Calculated properties

* α-quartz SiO2(10-10) with 7.6 vicinal silanols per nm², etch step (*O)SiF3 + HF(g) → *OH + SiF4(g) (HF breaking the last Si-O back bond, with a neighbouring group of the surface as the proton's relay; once the site has reacted with 2 HF), 1.31 nm² cell: r2SCAN+rVV10 highest occupied level of the slab (before the step, relative to vacuum) -8.33 eV, lowest unoccupied level of the slab (before the step, relative to vacuum) -2.16 eV